HSE06 run on Ga vacancy near the interface between HfO2 and GaN(0001), GaN (0001) Ga-face against HfO2, interface 1, 0.9 Å into GaN, site bonded to 3 N + 1 O (remark: one site in one model; a metastable level; the defect moves or rebonds away from this site; includes a wider rearrangement of the stack; not converged with the cell's size; this method missed its lab check; includes rebonding) finished: Franck–Condon (vertical) charge transition level, +1 → 0, above the GaN valence band edge = 4.18 eV, E_rel (q: +1 → 0, after the vertical transition) = 1.58 eV, Franck–Condon (vertical) charge transition level, 0 → +1, above the GaN valence band edge = 1.19 eV, E_rel (q: 0 → +1, after the vertical transition) = 1.41 eV, ΔQ (+1/0) = 12.4 amu^½ Å
RPBE//rev-vdW-DF2 run on reaction Cu(P(CH3)3)Cp(g) + 1/2 HCHO(g) → Cu(s) + CpH(g) + P(CH3)3(g) + 1/2 CO(g) (remark: this method missed its lab check, putting depositions too far uphill) finished: ΔE_rxn (electronic) = -0.19 eV, Δ_rG at 200 °C, p_i = 1 bar for every gas = -0.88 eV, Δ_rG at 300 °C, p_i = 1 bar for every gas = -1.01 eV, Δ_rG at 400 °C, p_i = 1 bar for every gas = -1.13 eV
RPBE on r2SCAN geometries run on hydroxylated monoclinic HfO2(001), with 7.6 bridging OH per nm², recoil ejection of H from the surface, kick along the outward normal to the H atom, which has 1 H-O bond to the surface and is outermost, 1.06 nm² cell at 0 K (remark: not checked against measurements) finished: neutral H removal energy at frozen geometry = 4.85 eV
HISS run on rutile tin(IV) oxide, Al_Sn, total magnetic moment 1 μB for q = 0 and 0 μB for q = -1 (remark: the carrier changes its orbital on the way; from an extrapolated curve; such barriers missed their lab check, and real ones can be far lower) finished: classical thermal barrier for hole capture from the 1D configuration-coordinate model, starting charge state -1 = 0.00 eV
rev-vdW-DF2 run on pristine (111) facet of Ni, ordered monolayer of the alkyne C14H26 (R-C≡CH → RCC* + ½ H2, R = dodecyl), grafting density 4.81 molecules/nm², 1 per simulation cell (remark: this kind of calculation missed its lab check) finished: monolayer thickness (top atom of the uncoated surface to top atom of the molecules, excluding H) = 14.4 angstrom
r2SCAN+rVV10 run on NH2 on As-dimer-terminated GaAs(100)-(2×2) with an H coverage of one per dimer, associative (non-dissociative) adsorption at 0.78 nm⁻² (remark: a self-trapped state could be lower; the gap nearly closes, so it's sensitive to the cell and method; at best metastable, as a reacted form is lower in r2SCAN+rVV10) finished: minimum N-Ga distance between adsorbate N and surface Ga = 2.12 angstrom, largest change in N–H bond distance upon adsorption = -0.006 angstrom
r2SCAN run on non-crystalline In–Ga–Zn oxide with [In]:[Ga]:[Zn] = 2:1:2, O atom (bonded to 2 In, 1 Ga and 1 Zn; 2.76 Å from the defect) at interstitial H (charge -1; as a hydroxyl; nearest metals Zn at 2.6 Å, Zn at 2.7 Å, In at 2.7 Å, Ga at 3.0 Å and Zn at 3.2 Å) (remark: not checked against measurements; a learned potential made the glass; it may ionize in a larger cell; metals trap two of the electrons, and in HSE06 such forms are almost never as stable as charge +1; includes a lasting rearrangement of the glass; without the cell's charged background, about 0.2 eV higher per unit of positive charge; with the core hole its sign may differ) finished: O 1s BE shift (initial state only) vs. mean O BE of the defect-free film = 0.51 eV, change in the atom's initial-state O 1s binding energy on introducing the defect = 0.03 eV
DD-r2SCAN run on α-quartz GeO2 in P3121, vacancy of Ge, net spin 0 μB at charge 0 and 1 μB at charge -1, in a metastable form at charge 0 (remark: a lower electronic state was found; it has rearranged away from the named sites; one charge is never the lowest (negative U); one vibration describes it poorly; such values missed their lab check) finished: mean number of phonons emitted (Huang–Rhys factor) on relaxing in charge state 0 from the charge -1 geometry = 110, ħΩ (charge 0, 0/-1 configuration coordinate) = 40 meV, ħΩ (charge -1, 0/-1 configuration coordinate) = 53 meV
RPBE//rev-vdW-DF2 run on H2O on Ru(0001) with 2.9 preadsorbed PF3 per nm², 1.02 nm² of surface per periodic cell (remark: the same calculation in rev-vdW-DF2 missed its lab check on clean surfaces) finished: adsorption energy (negative values indicate binding) = -0.28 eV, shift in adsorption energy vs. the clean surface (positive if weaker) = -0.11 eV
rev-vdW-DF2 run on α-cristobalite SiO2(101) with 4.9 single silanols per nm², band of the antisymmetric C-H stretch of CH3 bonded to Si (6 modes per cell) at the reacting site before the step O-SiMe3* + SiH2Cl2 → O-SiH2Cl* + SiMe3Cl (earlier: SiMe3(NMe2) binds at O-H and loses NMe2 as HNMe2), 1.6 nm² cell (remark: such values missed their lab check in r2SCAN+rVV10) finished: ω_harm (intensity-weighted mean) = 3010 cm⁻¹
HSE06 run on elemental silicon, Te_Si–C_Si complex, lowest-energy configuration for each charge state finished: defect relaxation volume for q = 0 = -7.6 Å3, rate of change of formation energy with (001) in-plane biaxial tensile strain at charge 0 = 58 meV/%, rate of change of the formation energy with uniaxial-stress tensile strain along [110], q = 0, lowest value over orientations = -42 meV/%, dE_f/dε for uniaxial stress ∥ [110] (ε > 0 in tension, q = 0, max. over orientations) = 97 meV/%
harmonic transition-state theory on r2SCAN+rVV10//rev-vdW-DF2 run on reaction Co(acac)2* → Co(CH3C(O)CHC(CH2)O)(acac)* + H* on Si-terminated CoSi2(111) precovered with 2.7 acac per nm², 1.49 nm² cell, acac: acetylacetonate (remark: the same calculation in rev-vdW-DF2 missed its lab check on clean surfaces' barriers; an adsorbed state may be short-lived; the barrier may be far too high, as the path may not begin at the reactant's lowest pose; the surface itself rearranges; the layer rearranges into a higher form than its reference, and a lower one may exist; the search may have missed a lower arrangement of the layer; may be too fast, as any rise to the separated fragments isn't counted; may be bound too weakly, as this method favours another spin) finished: log10 k_f(200 °C) in s⁻¹ = -5.9, log10 k_f(300 °C) in s⁻¹ = -2.6, log10 k_f(400 °C) in s⁻¹ = -0.4
rev-vdW-DF2 run on B-site antimony with a neighboring hydrogen adatom in a substrate-free single layer of h-BN finished: stable defect charge q (E_F = midgap) = 0.00 e
r2SCAN run on α-aluminum(III) oxide, Hf_Al–Cl_O complex, lowest-energy configuration for each charge state (remark: the pair may not be bound; not checked against measurements) finished: ΔV_rel (q = +2, E_F = E_V) = 21.6 Å3, Ω_rel for q = +2 with E_F at the conduction-band minimum = 37.5 Å3, dE_f/dε_∥ ((001) biaxial strain, tension positive, charge state +2, E_F = E_VBM) = -423 meV/%, strain derivative of the defect formation energy for uniaxial stress along [100] (tensile strain positive), charge state +2, E_F at the VBM, minimum over defect orientations = -185 meV/%, max. dE_f/dε over orientations (uniaxial stress ∥ [100], tensile ε > 0, q = +2, E_F = E_VBM) = -130 meV/%
r2SCAN run on amorphous oxide of Ga and Zn in the atomic ratio 5:1, Ga atom (bonded to 4 O; 3.84 Å from the defect) at interstitial H (charge -1; as H on metal; nearest metals Ga at 1.6 Å, Ga at 2.1 Å, Ga at 2.5 Å, Ga at 3.0 Å and Ga at 3.7 Å) (remark: such values missed their lab check; a learned potential made the glass; usually not the lowest form at this charge; includes a lasting rearrangement of the glass) finished: ⁷¹Ga C_Q = 8.0 MHz, quadrupolar asymmetry parameter η_Q = 0.87
r2SCAN+rVV10 run on fluorinated anatase TiO2(001) slab with 4.7 terminal F nm⁻², in which 2.3 O nm⁻² have been exchanged, each for 2 F, reaction O(surface) + 2 HF(g) → 2 F(surface) + H2O(g), simulation cell with a 1.28 nm² cross-section parallel to the surface (remark: not checked against measurements; a rebuilt layer, which a real surface needn't reach) finished: cumulative average reaction energy up to this coverage, starting from zero = -1.54 eV, incremental reaction energy, averaged from 1.6 per nm² up to this coverage = -1.53 eV